2H-MoTe2 (P63/mmc), +2% uniaxial strain along [11-20]
functional: rev-vdW-DF2
strain energy: 3.307 meV atom⁻¹
uniaxial stress σ (positive in tension): 2.058 GPa